DFT (r2SCAN) gives S substituting for Br (site 2 of 3) in K2TeBr6 (P21/c) (1 in 24) a substitutional energy of 2.2 eV.

r2SCAN+rVV10 predicts that Zr on the Lu site in Cu1 Lu1 Pb1 Se3 (Cmcm, no. 63) (substitution level 1/6) (remark: doubtful: it includes the strain energy of another functional's geometry) has a substitutional energy of 1.7 eV.

SevenNet-0 (machine-learned potential) predicts that Hf on the Ta site in C3 Ta2 V2 (P-1, no. 2) (substitution level 1/10) has a substitutional energy of -0.7 eV.

PET-OMat-S (machine-learned potential) predicts that Ge substituting for Sn (next to 2 Bi, 6 Sc and 4 Sn) in Sc2Sn3Bi (I41/amd) (1 in 12) has a substitutional energy of 0.1 eV.

BEEF-vdW gives Cs on the Ba site (9-fold site) in Ba3 O9 Pt2 Sr1 (P-3m1, no. 164) (substitution level 1/6) (remark: doubtful: it includes the strain energy of another functional's geometry) a substitutional energy of 4.1 eV.

SevenNet-0 (machine-learned potential) predicts that Zr substituting for La in Na2LaBiTe4 (P2/m) (1 in 4) has a substitutional energy of 1.8 eV.

r2SCAN+rVV10 gives Sn substituting for Ga in La4Ga2Al (R-3m) (1 in 8) a substitutional energy of -0.5 eV.

hybrid DFT (HSE06) predicts that Cl substituting for Te in CaLaCuSe2Te (Cmcm) (1 in 6) (remark: doubtful: it includes the strain energy of another functional's geometry) has a substitutional energy of 0.2 eV.

optB88-vdW gives Mo on the Ti site in D022 titanium trialuminide (substitution level 1/9) (remark: doubtful: it includes the strain energy of another functional's geometry) a substitutional energy of 0.3 eV.

DFT (PBEsol) gives Te on the Sb site in Cs2 K2 Sb2 Zn1 (R-3m, no. 166) (substitution level 1/8) a substitutional energy of -0.2 eV.

SevenNet-0 (machine-learned potential) predicts that Mn on the Ti site in NiAs-type titanium(II) selenide (substitution level 1/18) has a substitutional energy of 1.4 eV.

SevenNet-0 (machine-learned potential) predicts that O substituting for F (next to 1 Al) in Na2MgAlF7 (Imma) (1 in 28) has a substitutional energy of 4.0 eV.